DFT results

When acetylacetone (enol) adsorbed on bare monoclinic ZrO2(-111) (not dissociated, surface concentration 0.75E14 cm-2) is calculated with rev-vdW-DF2//r2SCAN+rVV10 (remark: at best metastable, as a reacted form is lower in r2SCAN+rVV10), the energy of adsorption, negative when adsorption is favorable is -1.37 eV. We ran r²SCAN on an O atom (bonded to 1 In, 1 Ga and 2 Zn; 3.31 Å from the defect) at an O vacancy holding one H (charge +1; as H on metal; the missing O was bonded to 1 In and 2 Ga; nearest metals In at 2.0 Å, Ga at 2.7 Å, Ga at 2.9 Å, Zn at 3.2 Å and Zn at 3.3 Å) in InGaZnO4 (amorphous, low density, 4.75 g/cm³) (remark: not checked against measurements; a learned potential made the glass; includes a lasting rearrangement of the glass; without the cell's charged background, about 0.2 eV higher per unit of positive charge; with the core hole its sign may differ) and found that its initial-state O 1s core-level shift (CLS) from the mean O binding energy in the defect-free film is 0.43 eV and its O 1s binding energy shift in the initial-state approximation, relative to the same atom without the defect is -0.16 eV. When an O atom (bonded to 1 In and 3 Zn; 3.48 Å from the defect) at an O vacancy (charge +2; the missing O was bonded to 1 In and 3 Zn; nearest metals Zn at 1.8 Å, Zn at 2.4 Å, Zn at 2.5 Å, Zn at 2.9 Å and In at 3.2 Å) in amorphous 5:1:6 indium-gallium-zinc oxide is calculated with r²SCAN (remark: not checked against measurements; a learned potential made the glass; without the cell's charged background, about 0.2 eV higher per unit of positive charge; with the core hole its sign may differ), the initial-state O 1s core-level shift (CLS) from the mean O binding energy in the defect-free film is -0.08 eV and the O 1s binding energy shift in the initial-state approximation, relative to the same atom without the defect is 0.06 eV. When the gas-phase reaction WOCl4(NH2Me) → WOCl4 + MeNH2 is calculated with CCSD(T)//PBE0-D3(BJ), the BDE_298 is 109.1 kJ/mol. We ran LDA on r2SCAN+rVV10 geometries on an antipolar o-HfO2 (011) film (Pbca, freestanding, 8 cation layers thick) (H2O adsorbed on both surfaces at 3 per 72 Å² each, indexed to lattice parameters 10.0, 5.2 and 5.0 Å) (remark: not checked against measurements; sensitive to the arrangement of H) and found that its abs. face-to-face vacuum-level offset is 0.01 eV. When the reaction PH* → P* + H* (decomposition of an adsorbed fragment; the group's H moves to a surface Si atom that is two bonds from its site) bridging the two atoms of one dimer (Si and Si) on otherwise clean Si0.5Ge0.5(001)(2×1) of an unrelaxed epilayer lattice-locked to silicon, −2.0% biaxial strain (surface cell area 2.36 nm²) is calculated with RPBE//r2SCAN+rVV10 (remark: not checked against measurements; one random arrangement of the alloy; the path was followed in a higher electronic state), the reaction energy (negative = exothermic) is 0.08 eV. When Se at a substitutional site in diamond-cubic Ge (Fd-3m) is calculated with HSE (remark: an unsure finite-size correction; a charge may not be stable; spin-orbit coupling matters here, and is left out; this method missed its lab check), the (2+/+) double donor level above the valence band is 0.28 eV and the (2+/+) double donor level below the conduction band is 0.48 eV. In experiments on Ge (Fd-3m), the defect level above the valence band is 0.22 eV (single crystal, for Se, Se+ level, double donor, Hall effect) and the defect level below the conduction band is 268 meV (for Se, double donor, neutral state D0 (0/+), substitutional). When vacant O site in amorphous In–Ga oxide (In:Ga = 1:1) (S8 (180-atom structural model)) is calculated with r2SCAN + transition-state theory (remark: a learned potential made the glass; not checked against measurements), the log₁₀ D_q (cm² s⁻¹), q = +2, at 100 °C is -21.9, the log₁₀ D_q (cm² s⁻¹), q = +2, at 200 °C is -17.4, the log₁₀ D_q (cm² s⁻¹), q = +2, at 300 °C is -14.6 and the log₁₀ D_q (cm² s⁻¹), q = +2, at 400 °C is -12.7. When Ru(cyclo[C(CHCH3)CHCHCHCHCH])(CH2CHCHCH2) on Ru(0001) is calculated with r2SCAN+rVV10//rev-vdW-DF2 (remark: the same calculation in rev-vdW-DF2 missed its lab check), the formation energy w.r.t. Ru(s) + CH4(g) + H2(g) is 10.01 eV. When HfI4 on unpassivated, bare Cu(111) (not dissociated, surface concentration 1.14E14 cm-2) is calculated with vdW-DF2, the shortest interfacial Hf-Cu bond, adsorbate Hf to substrate Cu is 2.57 Å. When the reaction Zr(C2H5)* + F* + C2H6(g) → Zr(C2H5)2* + HF(g) at a top Zr atom (originally bonded to 6 F) on beta-ZrF4 (100) (surface unit cell of 1.54 nm²) is calculated with ωB97M-V//r2SCAN+rVV10 (remark: not checked against measurements), the reaction energy ΔE for taking up the ligand is 2.71 eV. We ran HSE on P at the Si position in alpha-quartz SiO2 (spin-polarized, total moment 1 μB at charge state 0 and 0 μB at charge state -1, not the lowest-energy structure but a metastable one at charge state -1) (remark: one charge is never the lowest (negative U); such values missed their lab check) and found that its spectral width of the emission at T = 0 K (h⁺ capture, initial q = -1) is 0.76 eV. When Br at a substitutional site in diamond cubic Si (Fd-3m) (net charge +1 per defect, number density 1 x 10^20/cm^3, scattering by free charge carriers excluded) is calculated with HSE06 (partly with r2SCAN force constants) + T-matrix and Boltzmann transport (remark: the same calculation in r2SCAN missed its lab check on dopants that give free carriers; rough, as its electronic state depends on the k-points), the phonon heat conductivity at a temperature of 200 K is 87.9 W/m·K, the phonon heat conductivity at a temperature of 400 K is 51.9 W/m·K and the phonon heat conductivity at a temperature of 600 K is 38.0 W/m·K. When the gas-phase EI fragmentation SbI3 + e⁻ → [SbI2]⁺ + I + 2e⁻ is calculated with PBE0-D3(BJ)//ωB97X-D3(BJ) (remark: not checked against measurements), the thermochemical threshold E_th(0 K) is 9.88 eV. We ran RPBE//rev-vdW-DF2 on the reaction CH2C(C)O* + O* → CHC(C)O* + OH* on the Mo(111) surface (remark: the barrier may be too low, as DFT didn't follow the whole path) and found that its ΔE‡ from the separately adsorbed reactants is 1.26 eV. We ran ωB97X-D3(BJ) on gaseous Si(vinyl)3 (name: trivinylsilicon) and found that its Si–C distance (center to ligand) is 1.847 Å and its θ_C-Si-C is 114 °.